We ran r²SCAN-D4//ωB97X-D3(BJ) on the gas-phase dissociative electron attachment e⁻ + HMe-amd → CH3NHC(CH3)NCH2⁻ + H (parent molecule: N,N'-dimethylacetamidine) (remark: not checked against measurements) and found that its thermodynamic threshold energy at 0 K is 3.45 eV.

When the transition state of the gas-phase protolysis SiH2Cl2 + CH3OH → SiH2ClOCH3 + HCl (singlet path) is calculated with ωB97X-D3(BJ), the bond-breaking Si···Cl distance is 2.58 Å, the Si-Cl Mayer bond order (breaking bond) is 0.49, the bond-breaking H···O distance is 1.07 Å, the H-O Mayer bond order (breaking bond) is 0.64, the forming Si–O bond length is 1.78 Å and the MBO of the forming Si–O bond is 0.78.

We ran r2SCAN on an O atom (bonded to 2 Ga and 1 Zn; 3.10 Å from the defect) at an O vacancy holding one H (charge -1; as H on metal; the missing O was bonded to 4 Zn; nearest metals Zn at 1.6 Å, Zn at 1.8 Å, Zn at 1.9 Å, Zn at 2.1 Å and Zn at 2.9 Å) in a-GaZnO (Ga:Zn = 1:2) (remark: such values missed their lab check; a learned potential made the glass; it may ionize in a larger cell; metals trap two of the electrons, and in HSE06 such forms are almost never as stable as charge +1) and found that its oxygen-17 quadrupolar coupling C_Q is 4.29 MHz and its EFG asymmetry parameter η is 0.18.

We ran r²SCAN ΔSCF on r²SCAN+rVV10 geometries on an O atom (in CO; bonded to C) of reacted Mo(CO)6 (split into C5MoO5 (on Ir and O) and CO (on Ir)) on O-covered Ir(111) (0.25 ML, fcc sites, 2×2) (adsorbate coverage of 0.98 per nm²) (remark: its lab check passed, but had no case like this; other products may be lower) and found that its BE(O 1s) relative to the Fermi edge with single-line experimental calibration is 530.23 eV.

When the reaction Si-O + H2S → Si-SH + H-O of one molecule with one Si-O bond in organosilicate glass (SiCOH) with CH3/Si = 2/3 (Si27C18O45H54 model) (single typical site: bond length 1.63 Å, Si under attack with 3 O and 1 C neighbors, departing O with 2 Si neighbors and a bond angle of 148°) is calculated with PBE0-D3(BJ) on r²SCAN+rVV10 geometries (remark: not checked against measurements; the glass is a bond-switching model), the pre-reactive complex energy relative to the separated reactants (free molecule and empty glass) is -0.04 eV.

We ran r²SCAN on r²SCAN+rVV10 geometries on the reaction Al-O + H2O → Al-OH + H-O of one molecule with one Al-O bond in non-crystalline MgAl2O4 (single typical site: bond length 1.78 Å, Al under attack with 4 O neighbors, departing O with 3 Al neighbors and angles to the bond of 112° and 117°) (remark: barely checked against measurements; a learned potential made the glass; other bonds change too; probably about 0.2 eV too low, to judge by coupled cluster on molecules; the search is unsure in glasses with a metal; includes the molecule's move from another atom, where it may react more easily; the attacked bond doesn't fully break; a higher saddle may lie on the way) and found that its energy barrier relative to the most stable pre-reaction complex at the bond is 1.28 eV.

When P21/c-phase HfO2 with 6.25% of cation sites Al, 6.25% of cation sites Y and 3.12% of O sites vacant to compensate charge (zero external stress, random alloy modelled by one Hf28Al2Y2O62 SQS) is calculated with PBEsol, the εr^S (static, mean) is 17.8, the minimum principal value of the static relative permittivity tensor at fixed strain is 15.4, the median principal value of the static relative permittivity tensor, constant strain is 18.5 and the largest principal low-frequency dielectric constant, clamped (fixed strain) is 19.4.

We ran ωB97X-D3(BJ) on gaseous TaMe4⁻ (triplet, anion of: tetramethyltantalum) and found that its center-to-ligand Ta-C separation is 2.233 Å, its smallest C–Ta–C bond angle is 103 degrees and its widest C–Ta–C angle is 122 degrees.

We ran HSE06 on r²SCAN geometries on an O atom (bonded to 3 In at 2.14 to 2.21 Å) in a-In–Ga–Zn–O with cation ratio In:Ga:Zn = 5:1:6 (quenched structure 2, no defects) (remark: such values missed their lab check; a learned potential made the glass) and found that its oxygen-17 quadrupolar coupling C_Q is -1.32 MHz.

When the reaction Mo((CH3)3CN)2(N(CH3)2)2* → Mo((CH3)3CN)(N(CH3)2)2* + (CH3)3CN* on Si-terminated Mo3Si(110) is calculated with optB88-vdW//rev-vdW-DF2 (remark: the same calculation in rev-vdW-DF2 missed its lab check; the barrier may be far too high, as the path may not begin at the reactant's lowest pose), the forward activation barrier from the adsorbed reactant is 1.21 eV and the ETS relative to the gas-phase reactant is -1.97 eV.

When the loss of one H atom from adsorbed CH3OH to the Mo(110) surface, leaving CH3O* and H*, at a CH2CHCH2 precoverage of 2.7 per nm² (surface cell area 1.12 nm²) is calculated with rev-vdW-DF2 (remark: this method missed its lab check on clean surfaces' barriers), the forward activation barrier from the adsorbed reactant is 0.26 eV, the reverse activation energy relative to the separately adsorbed products is 1.85 eV and the ΔΔE_TS (covered − clean, each vs. gas phase) is 0.22 eV.

When gaseous TaCl4(OSiMe3) (name: tetrachloro(trimethylsiloxo)tantalum) is calculated with r²SCAN-D4//ωB97X-D3(BJ) (remark: not checked against measurements), the vertical ionization energy is 9.69 eV, the adiabatic ionization potential (cation consists of loosely bound fragments) is 9.10 eV, the VEA is 1.58 eV, the adiabatic electron affinity EA_ad is 1.90 eV and the VDE of the anion is 2.24 eV.

When the reaction Si-O + H2O → Si-OH + H-O of one molecule with one Si-O bond in borosilicate glass with an atomic ratio B:Si = 4:15 (modeled as Si30B8O72) (for one representative 1.63 Å Si–O bond, attacked Si coordinated by 4 O, leaving O by 2 Si, Si–O–Si angle 140°) is calculated with PBE0-D3(BJ) on r²SCAN+rVV10 geometries (remark: the same calculation in r2SCAN+rVV10 missed its lab check on reaction energies; the glass is a bond-switching model), the ΔE_rxn (vs. free molecule + empty glass, negative = favourable) is 0.54 eV.

We ran rev-vdW-DF2 on atomic fluorine adsorbed as a layer on Co/Si-terminated CoSi2(110) (surface cell area 1.21 nm²) (remark: not checked against measurements; the surface itself rearranges) and found that its average formation energy per adsorbed species at 9.9 per square nanometre, relative to F2 in the gas phase is -3.77 eV and its average formation energy per adsorbed species at 13.2 per square nanometre, relative to F2 in the gas phase is -3.69 eV.

When CNH2* → CNH* + H* on Si/Ti-terminated Ti5Si3(0001) is calculated with rev-vdW-DF2 (remark: the program warned about an electronic state; the barrier may be too low, as DFT didn't follow the whole path), the N-H separation at the saddle point for the dissociating bond is 1.39 Å, the imaginary frequency of the transition state (magnitude, rigid slab) is 912 cm-1, the transition-state net Bader charge of the adsorbate is -1.36 e and the zero-point energy correction to the forward activation energy is -0.24 eV.

We ran r²SCAN on r²SCAN+rVV10 geometries on a Mo atom (in C8H25MoN4; bonded to 4 N, and to O of the surface) of reacted Mo(NMe2)4 (turned into C8H25MoN4 (with H from the slab, on O)) on amorphous Al2O3 with 7.2 OH groups/nm² (adsorbate coverage of 0.90 per nm²) (remark: one small patch, and a learned potential made the glass; the surface is metastable, as it has a lower form; other products may be lower) and found that its ground-state q_Bader(Mo) is 1.88 e, its net Bader charge of the core-ionized molybdenum atom, core-hole charge included is 1.67 e and its screening electrons gained by the adsorbate with the core hole (Bader count, which overstates charge transfer) is 0.18.

We ran CCSD(T)//ωB97X-D3(BJ) on gaseous SnCl3I (name: trichloroiodotin) (remark: not checked against measurements; probably a little low, as the bonds to iodine come out too short) and found that its VEA is 1.40 eV and its VDE of the anion is 3.44 eV.

We ran r²SCAN-D4//ωB97X-D3(BJ) on the gas-phase dissociative ionization e⁻ + WMe3 → WMe2 + CH3⁺ + 2 e⁻ (remark: not checked against measurements) and found that its thermodynamic threshold energy at 0 K is 13.02 eV.

We ran RPBE on a Cu(i) center in Al2Cu (I4/mcm, no. 140) (remark: the same calculation in r2SCAN missed its lab check on diffusion in compounds) and found that its activation energy for migration within the ab plane is 1.09 eV, its activation enthalpy of diffusion perpendicular to c, ΔHf + ΔHm, at stoichiometry and 300 °C is 2.10 eV, its Em along c is 0.58 eV and its c-axis diffusion activation energy Q, E_f + Em, stoichiometric composition at 300 °C is 1.59 eV.

When N on O's site in β-Ga2O3 (C2/m) (charge +2, at a 3-fold site of O, C1 symmetry, local vibrational mode: the only one, mainly a stretch of O-N) is calculated with r2SCAN (remark: its lab check passed, but had no case like this), the harmonic wavenumber is 1076 cm-1, the ν̃_harm (¹⁴N → ¹⁵N at the defect's N) is 1055 cm-1 and the harmonic LVM frequency with one ¹⁶O located 1.37 Å from the defect N replaced by ¹⁸O is 1050 cm-1.

We ran rev-vdW-DF2 on the elementary step CCH2CH2CH(O)CHC* + O* → CCH2CHCH(O)CHC* + OH* on Ru(0001) (remark: not checked against measurements) and found that its ΔE_rxn (species adsorbed separately) is 1.12 eV.

When the gas-phase reaction ZnMe(NMe2) → ZnHMe + MeN=CH2 is calculated with transition-state theory on ωB97M-V//PBE0-D3(BJ) (remark: not checked against measurements), the common logarithm of the unimolecular rate coefficient in the high-pressure limit (s⁻¹), 200 °C is -6.4, the common logarithm of the unimolecular rate coefficient in the high-pressure limit (s⁻¹), 300 °C is -2.9 and the common logarithm of the unimolecular rate coefficient in the high-pressure limit (s⁻¹), 400 °C is -0.4.

We ran r2SCAN on a freestanding [111]-oriented nanowire, 0.48 nm in diameter, of Cu (Fm-3m, no. 225) (10 atoms per unit cell) and found that its fractional coordination loss 1 − ⟨Z⟩/Z_bulk of the ideal cut (neighbors within 3.03 Å) is 50 % and its ratio of undercoordinated to total atoms Nuc/N_tot for the ideal bulk truncation is 100 %.

When the Σ5 (001) twist grain boundary in bcc Nb is calculated with PBEsol + Landauer transport (remark: the same calculation in r2SCAN missed its lab check), the RA product is 0.661 fΩ m², the electron reflection coefficient R (mean) is 56.3 % and the specific Landauer conductance (per unit area) is 0.8509 ×10¹⁵ S/m².